Simulation summary

Crystal  Space group  System  Theory  Remark  Result
CoAg3Cu2  C2/m  -  HSE  -  mean density of states in a window of roughly ±0.2 eV centred on EF 0.232 states/eV per atom; degree of spin polarisation around EF -6.59 %; maximum local spin moment 1.977 Bohr magnetons
Ti5ZnAl2  C2/m  Cd on the Al site (CdAl), 1/8 substitution  GGA-PBEsol  doubtful: it relaxed to a cell whose proportions differ from the given one's by over 8%  substitution energy 0.98 eV
BaCaAu2  P4/mmm  (110) surface, 5.3 Å film  r2SCAN+D4  -  mean density of states in a window of roughly ±0.2 eV centred on EF 0.700 states/eV per atom
SrPdPO5  C2/c  neutral O-site vacancy (VO) (site 3 of 3), 32-atom supercell  r²SCAN  -  mean density of states in a window of roughly ±0.4 eV centred on EF 0.276 states/eV per atom
SnSi3C  R3m  -  GGA-PBEsol  -  heat of formation 0.46 eV/atom
Ag3Cu  -  (0001) film, about 9 Å thick, with Mg for the outermost Ag  GGA-PBEsol  -  mean density of states in a window of roughly ±0.2 eV centred on EF 0.329 states/eV per atom
orthorhombic lanthanum yttrium oxide  Pnma  -  LDA  doubtful: it includes the strain energy of another functional's geometry  heat of formation -3.87 eV/atom
Ba2Au3Si  Pmm2  neutral Au-site vacancy (VAu) (next to 2 Si), relative to the pure elements, supercell of 24 atoms  r2SCAN+rVV10  -  energy of formation 1.65 eV
FePtNi2  I-4m2  -  r²SCAN  -  elastic stiffness constant C13 172.5 GPa; elastic stiffness constant C33 308.6 GPa; elastic stiffness constant C44 99.62 GPa; maximum local spin moment 3.276 Bohr magnetons; VRH Poisson's ratio 0.323
NiTi (100) surface  P2_1/m  d_slab = 5.6 Å  GGA-PBEsol  -  mean distance to the closest neighbouring atom 2.436 Å; distance between the top and bottom atomic planes of the slab 4.442 Å; separation of the closest pair of atoms 2.426 Å
Y2IrPd3Ga4  P-4m2  Pt on the Ir site (PtIr), 1/4 substitution  PET-OMat-S (machine-learned potential)  -  substitution energy -0.54 eV
NaLiNb2Se4  P-3m1  -  PET-MAD-S 1.6 (machine-learned potential)  -  volume 19.3 A^3/atom
K2Sb2SSe3  P1  -  r²SCAN  -  volume 32.6 A^3/atom
RbK3C4O4  Amm2  -  SCAN  doubtful: it includes the strain energy of another functional's geometry  E_mix (ref. KCO and RbCO, both I4/mmm) 6.130 meV/atom
LaAuO (11-20) surface  R-3m  d_slab = 10.1 Å  r2SCAN+D3(BJ)-ATM  -  ionisation energy 3.69 eV
TaW2Re4  I4mm  -  r²SCAN  -  mean density of states in a window of roughly ±0.4 eV centred on EF 0.723 states/eV per atom
Pb4CdTe5  -  (100) slab, roughly 8 Å in thickness, a {322} face of the cubic parent, outermost tellurium substituted with sulfur  WC  -  E_vac − E_CBM 4.07 eV
Ga2TeSe  C2/m  2D sheet, 1-layer  HSE12  -  electron effective mass 0.20 mₑ
Ti2Sn  Cmcm  Ga on the Sn site (GaSn), 1/12 substitution  r²SCAN  -  substitution energy -0.09 eV
VMnGa  I4mm  neutral V vacancy, 27-atom cell  r²SCAN  -  mean radial shift ⟨Δr⟩ of the defect's first neighbours (negative if inward) -0.021 Å; largest atomic shift in the host crystal 0.151 Å
Na3GaI4  I4/mmm  neutral Na vacancy (site 1 of 2), 32-atom cell, from the pure elements  HSE  doubtful: it includes the strain energy of another functional's geometry  energy of formation 2.86 eV
Au3CuIn  -  (100) slab, approximately 8 Å thick, indexed in the ordered unit cell, with Ag on the outermost In sites  GGA-PBEsol  -  WF 4.89 eV
tolovkite (IrSbS)  -  (001) facet, d_slab = 6.0 Å  TASK  -  E_vac − E_CBM 4.14 eV
MgYAlGe2  P3m1  -  r²SCAN  -  heat of formation -0.59 eV/atom
In3AlAs2Sb2  R3m  Ga on the In site (GaIn) (next to 1 As and 3 Sb), 1/12 substitution  SCAN  -  calculated occupied-unoccupied gap 0.000 eV
Ba2MgAg7  P-4m2  -  r²SCAN  -  mean density of states in a window of roughly ±0.4 eV centred on EF 0.374 states/eV per atom
TiNbPdZn  P4mm  neutral Pd-on-Nb antisite, 32-atom cell, from the pure elements  PET-OMAD-S (machine-learned potential)  -  energy of formation -0.57 eV
dibarium silicide  Pnma  -  HSE  -  calculated E_gap 0.34 eV
Zr4AuIn3  P4/mmm  neutral Au-on-In antisite (AuIn) (site 1 of 2), relative to the pure elements, supercell of 32 atoms  GGA-PBEsol  -  energy of formation -0.25 eV
Sr2Cu  C2/m  -  vdW-DF3-opt2  doubtful: it includes the strain energy of another functional's geometry  heat of formation -0.08 eV/atom
Ta4Mo  R-3m  -  MS0  -  mean density of states in a window of roughly ±0.2 eV centred on EF 1.027 states/eV per atom
BaPt2As2  I4/mmm  neutral H at an interstitial site (H_i), relative to the pure elements, supercell of 25 atoms  HSE  doubtful: it includes the strain energy of another functional's geometry  energy of formation -0.23 eV